DFT results

## AgSn2Te3 (silver tin telluride) [Immm], +1% uniaxial strain along [010]
PBEsol results
electronic density of states near the Fermi level (within about 0.2 eV): 0.380 states/eV per atom
strain-induced change in total energy: 0.947 meV/atom
stress along the uniaxial loading direction (positive for tension): 1.024 GPa

## Nb-Ta-Mo compound NbTa2Mo3 [Amm2], on the lattice of NbW2Mo3
r²SCAN+SOC results
electronic density of states near the Fermi level (within about 0.2 eV): 0.598 states/eV per atom

## Mn2FeGa [F-43m], -1% biaxial strain in the (001) plane
LDA results
remark: doubtful
electronic density of states near the Fermi level (within about 0.2 eV): 1.035 states/eV per atom
mean magnitude of the group velocity on the Fermi surface: 1.261 10⁵ m/s
degree of spin polarisation around E_F: 85.84 %
maximum spin magnetic moment on a single atom: 2.565 μ_B

## Mn-Ru-Ga compound MnRu3Ga2 [P-3m1]
PBEsol results
electronic density of states near the Fermi level (within about 0.2 eV): 0.602 states/eV per atom
degree of spin polarisation around E_F: 16.96 %
arithmetic mean of the Voigt and Reuss shear moduli: 119.0 GPa
Hill Young's modulus E_H: 306.5 GPa
C11: 418.8 GPa
C12: 157.0 GPa